HSE06 predicts that altaite (PbTe) has a least vertical distance from the holes' band to the next, near its edge, in HSE06 of 0.84 eV.
HSE06 gives In2Se3 (Cmc21) (carriers: both) a least vertical distance from the holes' band to the next, near its edge, in HSE06 of 0.13 eV, a contrast between the electrons' and the holes' directions in HSE06 of 7.0 and a mean mass of the heavier carrier in HSE06 of 0.71 mₑ.